Computed values

Q: What does r2SCAN+rVV10 give for cubic Cs2SiF6 [Fm-3m, No. 225]?
A: The energy of formation is -3.5 eV/atom.
Experimentally, Cs2SiF6 (Fm-3m) has a formation enthalpy of -2801 kJ/mol (298 K).

Q: What does r2SCAN give for Li2BaSe2 [P-3m1]?
A: The energy of formation is -1.8 eV/atom.